Within HSE06, Br on the Te site (site 2 of 7) in Ge2Sb4SeTe7 (space group Pm) (1 out of 14) is found to have a computed energy gap between occupied and unoccupied states of 0.000 eV.
A neutral Ga-on-In antisite (site 4 of 7) in In7GaP7Sb (space group Cm) (32-atom cell, from the pure elements) was studied in PBEsol, where its E_form equals -0.4 eV.
A 2D form of C3NH5Br (space group P-1) (thickness 1 layer) was studied in r²SCAN (remark: doubtful), where its hole effective mass (harmonic mean over directions) equals 3.036 m₀.
Pb on the Al site (next to 4 P) in Al4NP3 (space group Amm2) (1 out of 24) was studied in PBEsol, where its computed energy gap between occupied and unoccupied states equals 0.000 eV.
A (110) slab of TiCu2Ga intermetallic (space group Fm-3m) (thickness t = 8.4 Å) was studied in PBEsol, where its mean density of states in a window of roughly ±0.2 eV centred on E_F equals 0.593 states/eV per atom.
A (110) slab of potassium thallium selenide (KTlSe3) (space group Cmc2_1) (thickness t = 6.0 Å) was studied in WC, where its E_vac − E_CBM equals 2.6 eV.
Within r2SCAN+SOC, neutral As on the P site in Y8As4P3S (space group R-3m) (32-atom supercell) is found to have a mean density of states in a window of roughly ±0.4 eV centred on E_F of 0.162 states/eV per atom.
A (010) slab of MnP-type tungsten phosphide (space group Pnma) (thickness t = 9.7 Å) was studied in optB88-vdW (remark: doubtful: it includes the strain energy of another functional's geometry), where its surface energy per unit area equals 2.2 J/m2.
Within PBEsol, Sr4HgPb2 (space group R-3m) is found to have a volume of 36 Å³ per atom.
ruthenium cobalt silicide (RuCo4Si5) (space group P4/mmm) was studied in r²SCAN, where its computed band gap E_g equals 0.0 eV.
Ge on the vanadium site in aluminium vanadate (AlVO4) (space group C2/m) (1 out of 6) was studied in WC, where its net spin magnetic moment per cell equals 1 μB and its maximum site-projected spin moment equals 0.634 μB.
Within mBEEF, hafnium cobalt tin antimonide (Hf4Co2SnSb) (space group P-1) (remark: doubtful: it includes the strain energy of another functional's geometry) is found to have an energy of mixing ΔE_mix (reference states: Hf2CoSn and Hf2CoSb, both in space group P21/m) of 2.497 meV atom⁻¹.